RPBE//rev-vdW-DF2 gives dissociation of adsorbed CHC into C2* and H* on Al-terminated θ-CuAl2(001) (remark: not checked against measurements; the surface itself rearranges) a reaction energy (each species adsorbed separately) of 0.44 eV.
optB88-vdW//rev-vdW-DF2 gives the reaction RuO(dmpd)* → Ru(dmpd)* + O* on Ru(10-11) (dmpd: 2,4-dimethylpentadienyl) (remark: this method puts whole depositions too far uphill) a reaction energy (each species adsorbed separately) of -0.45 eV.
rev-vdW-DF2 gives the reaction Ti(N(CH3)2)(NH3)(Cp)* → Ti(NH3)(Cp)* + N(CH3)2* on N/Ti-terminated TiN(100) (remark: this method puts whole depositions too far uphill) a reaction energy (each species adsorbed separately) of 0.93 eV.
rev-vdW-DF2 predicts that the reaction Al(C2H5)2* + RuF5* → Al(C2H5)2F* + RuF4* on Al-terminated RuAl(100) (remark: this method puts whole depositions too far uphill) has a reaction energy (each species adsorbed separately) of -2.62 eV.